Calculated properties

Task: estimate the one-shot HSE06 on r²SCAN+rVV10 orbitals and geometries result for an m-HfO2 (-111) slab in vacuum (P21/c, 6 cation layers) (bare, doped with 1 Al for Hf and 1 F for O per 44 Å² cell, dopants in the outermost cation layer) (remark: the same calculation in r2SCAN+rVV10 missed its lab check).
Answer: segregation energy relative to the film center (negative = favorable) -1.116 eV per Al